DFT results

low-density a-InGaZnO4 (ρ = 5.24 g/cm³), Zn atom (neighbours O at 1.85, 1.90 and 2.06 Å; nearest metal Ga at 2.97 Å; 6.06 Å from the defect) at an O vacancy (charge +1; the missing O was bonded to 2 In and 1 Ga; nearest metals In at 2.4 Å, In at 2.5 Å, Ga at 3.1 Å, Ga at 3.1 Å and In at 3.5 Å)
functional: DFT-r2SCAN
remark: a learned potential made the glass; this form is never the stable one in HSE06
local s spin magnetization inside the PAW sphere: 0.018 electrons
α minus β p-electron population in the atom's PAW sphere: 0.028 electrons
d contribution to the atomic spin moment inside the PAW sphere: 0.016 electrons